DFT results

Gd₅O₁₂Y₃ in I2₁2₁2₁, No. 24 | r2SCAN | heat of formation -3.8 eV/atom
SSeSr₂ in R-3m, No. 166 | Boltzmann equation in r²SCAN | Wigner coherence term as a fraction of the total lattice thermal conductivity at room temperature (r2SCAN, Boltzmann transport) 1.05 % | κ_ph anisotropy ratio (max/min, 300 K, r2SCAN-BTE) 1.03 | lattice contribution to the thermal conductivity along the least conducting axis at room temperature, calculated by solving the BTE with the r²SCAN functional 7.10 W/mK | mean relative phonon linewidth at room temperature (BTE, r2SCAN) 1.04 % | κ_l,avg (300 K, phonon BTE, r2SCAN) 7.16 W/mK